When Al3BiGa12P16 (I-43m) is calculated with r2SCANh, the formation energy from the elements is -0.49 eV/atom.
We ran MS2 on La4Ni3Rh (Pmm2) and found that its formation energy from the elements is -0.32 eV/atom.
We ran r2SCAN meta-GGA on HfN2Ta (Pbcm) and found that its formation energy from the elements is -1.55 eV/atom.
We ran r2SCAN meta-GGA on Mo17N36Ru (Cm) and found that its formation energy from the elements is -0.33 eV/atom.
When AgAsIn2Se2 (I-4m2) is calculated with HSE06 hybrid DFT, the formation energy from the elements is -0.47 eV/atom.
When Sr16Mn8O29 (P1) is calculated with r2SCAN+U, the formation energy from the elements is -2.77 eV/atom.
We ran r2SCAN meta-GGA on GaPdTb (Pnma) and found that its formation energy from the elements is -0.95 eV/atom.
When CuHo3Si2 (Pnma) is calculated with r2SCAN meta-GGA, the formation energy from the elements is -0.73 eV/atom.